crystal; space group; functional; remark; energy of mixing from SrGaSi and BaGaSi in the P-6m2 structure [meV/atom]
BaSr3Ga4Si4; P-6m2; LDA; doubtful: it includes the strain energy of another functional's geometry; 6.491